Calculated properties

W4Si3C in Fmm2
functional: LDA
remark: doubtful: it includes the strain energy of another functional's geometry
alloy formation enthalpy from the P-6m2 parent compounds WC and WSi: 266.1 meV atom⁻¹